compound & symmetry & case & theory & remark & highest phonon wavenumber at q = 0 (without LO–TO splitting) [cm-1] \\
\hline
AlGa$_3$BP$_5$ & R3m, #160 & - & DFT-PBEsol & without LO-TO splitting & 703 \\
monoclinic hafnium molybdate & C2/c, #15 & +2% biaxial strain parallel to (001) & DFT-r2SCAN & without LO-TO splitting & 1027 \\
Ca3Sb2S4Te2 & R-3m & +1.5% biaxial strain in the (0001) plane, other dimensions held & rVV10 & without LO-TO splitting & 289 \\
ZrTaCN & P6$_3$mc, #186 & - & DFT-PBEsol & without LO-TO splitting & 682 \\